compound; symmetry; case; theory; remark; result
Mg4PtPdGe2; P-6m2; (11-20) surface, 10.9 Å film; HSE; doubtful; D(E) averaged from about 0.2 eV below to about 0.2 eV above EF 0.170 states/eV per atom
Nb₂Co; I4/mcm, #140; (101) surface plane, film thickness 9.6 Å; LDA; -; D(E) averaged from about 0.2 eV below to about 0.2 eV above EF 1.195 states/eV per atom
Sc₂Ir₆B; Fm-3m, #225; (111) surface plane, film thickness 9.2 Å; r²SCAN+SOC; -; D(E) averaged from about 0.2 eV below to about 0.2 eV above EF 0.834 states/eV per atom
Mg₈La; -; thin (110)-oriented layer, ~14 Å slab cut parallel to {100} of the cubic parent structure, with In occupying the outermost Mg sites; GGA-PBEsol; -; D(E) averaged from about 0.2 eV below to about 0.2 eV above EF 0.600 states/eV per atom
ScPd₂Sn; P6₃/mmc, #194; (10-10) surface plane, film thickness 3.9 Å; r²SCAN; -; D(E) averaged from about 0.2 eV below to about 0.2 eV above EF 0.553 states/eV per atom
TiV₅; Cmmm, #65; (100) surface plane, film thickness 4.3 Å; HSE03; -; D(E) averaged from about 0.2 eV below to about 0.2 eV above EF 0.844 states/eV per atom
Ca₂AlSi; Amm2, #38; -; PBEsol+D3; -; "D(E) averaged from about 0.2 eV below to about 0.2 eV above EF 0.381 states/eV per atom; mean magnitude of the group velocity on the Fermi surface 3.917 10⁵ m/s"
ScAu₈Ga₂; P-1, #2; (010) surface plane, film thickness 9.8 Å; GGA-PBEsol; -; D(E) averaged from about 0.2 eV below to about 0.2 eV above EF 0.339 states/eV per atom
Ca₂LaIr; Pnma, #62; (100) surface plane, film thickness 3.8 Å; r²SCAN; -; D(E) averaged from about 0.2 eV below to about 0.2 eV above EF 0.621 states/eV per atom
Ta₄NbMo₅; P4/mmm, #123; (110) surface plane, film thickness 9.0 Å; optB88-vdW; doubtful; D(E) averaged from about 0.2 eV below to about 0.2 eV above EF 0.810 states/eV per atom
Rh₂ZnGe; P4/mmm, #123; -; HSEsol; -; "D(E) averaged from about 0.2 eV below to about 0.2 eV above EF 0.292 states/eV per atom; mean magnitude of the group velocity on the Fermi surface 5.512 10⁵ m/s"
CoPtGe₄; R-3m, #166; (11-20) surface plane, film thickness 6.1 Å; GGA-PBEsol; -; D(E) averaged from about 0.2 eV below to about 0.2 eV above EF 0.639 states/eV per atom
C49 TiSi2; Cmcm; -; HSE; -; D(E) averaged from about 0.2 eV below to about 0.2 eV above EF 0.201 states/eV per atom
Ti₆CN₂; P4₂/mnm, #136; (001) surface plane, film thickness 4.6 Å; HSE; -; D(E) averaged from about 0.2 eV below to about 0.2 eV above EF 0.773 states/eV per atom
RbAgInCl6; C2; (100) surface, 6.9 Å film; r²SCAN; -; D(E) averaged from about 0.2 eV below to about 0.2 eV above EF 0.614 states/eV per atom
Cd2SeTe; P4/nmm; (100) surface, 6.2 Å film; GGA-PBEsol; -; D(E) averaged from about 0.2 eV below to about 0.2 eV above EF 0.367 states/eV per atom
CaV₂Ga₄; I4/mmm, #139; (101) surface plane, film thickness 4.0 Å; r²SCAN+SOC; -; D(E) averaged from about 0.2 eV below to about 0.2 eV above EF 0.875 states/eV per atom
VHf₂NbC₄; C2/m, #12; (010) surface plane, film thickness 4.7 Å; r²SCAN; -; D(E) averaged from about 0.2 eV below to about 0.2 eV above EF 0.467 states/eV per atom
Co2Ni3Al2; C2/m; -; HSE; -; "D(E) averaged from about 0.2 eV below to about 0.2 eV above EF 0.280 states/eV per atom; DOS spin polarization near EF -14.98 %; maximum local spin moment 2.027 μ_B"
Nb₈V₂Mo; -; thin (100)-oriented layer, thickness: approx. 8 Å, indexing: ordered cell, substitution: Ti for outermost V; GGA-PBEsol; -; D(E) averaged from about 0.2 eV below to about 0.2 eV above EF 1.320 states/eV per atom
MnCo₄; I4/m, #87; (110) surface plane, film thickness 7.7 Å; GGA-PBEsol; -; "D(E) averaged from about 0.2 eV below to about 0.2 eV above EF 1.555 states/eV per atom; DOS spin polarization near EF -19.19 %; maximum local spin moment 2.395 μ_B"
YMn₂Si₂; I4/mmm, #139; (100) surface plane, film thickness 3.8 Å; HSE12; -; "D(E) averaged from about 0.2 eV below to about 0.2 eV above EF 0.353 states/eV per atom; maximum local spin moment 3.962 μ_B"
ZrTi2Nb2N5; I4mm; (110) surface, 8.7 Å film; r²SCAN; -; D(E) averaged from about 0.2 eV below to about 0.2 eV above EF 0.396 states/eV per atom
Ti₂CrAg; P4/mmm, #123; (110) surface plane, film thickness 6.4 Å; r²SCAN; -; D(E) averaged from about 0.2 eV below to about 0.2 eV above EF 1.203 states/eV per atom